{"formula": "zinc-blende InP", "sg": "F-43m", "case": "Y on In's site, neutral", "xc": "hybrid DFT (HSE06)", "distance from Y to P (the 4 nearest P) [Å]": 2.68, "stretching force constant between Y and P (the 4 nearest P) [eV/Å²]": 6.4}